Computed values

TiRh3 [Pm-3m] / DFT-r2SCAN (remark: not checked against measurements) / areal ballistic conductance for transport normal to the (001) plane 1.06 ×10¹⁵ S/m² / areal ballistic conductance for transport normal to the (110) plane 1.04 ×10¹⁵ S/m² / areal ballistic conductance for transport normal to the (111) plane 1.06 ×10¹⁵ S/m² / ⟨G/A⟩ in the ballistic limit, averaged over all plane normals 1.05 ×10¹⁵ S/m²